DFT results

amorphous InGaZnO4 cooled from the melt at 270 K/ps, O atom (bonded to 2 In and 1 Ga; 2.65 Å from the defect) at interstitial H (charge -1; as a hydroxyl; nearest metals Zn at 2.4 Å, Ga at 2.4 Å, Ga at 2.5 Å, In at 2.7 Å and Zn at 2.7 Å); LAK on r2SCAN geometries (remark: such values missed their lab check; a learned potential made the glass; the structure isn't a minimum in HSE06; it may ionize in a larger cell; metals trap two of the electrons, and in HSE06 such forms are almost never as stable as charge +1); quadrupole coupling C_Q of ¹⁷O: 3.62 MHz